First-principles data

According to rev-vdW-DF2, TaI5 adsorbed on Si-terminated TaSi2(10-12) precovered with 6.5 I per nm² (1.53 nm² cell) (remark: the surface itself rearranges; an adsorbed state may be short-lived; it may split as it lands; the search may have missed a lower arrangement of the layer) has a longest tantalum-iodine bond length in the adsorbate of 2.72 angstrom.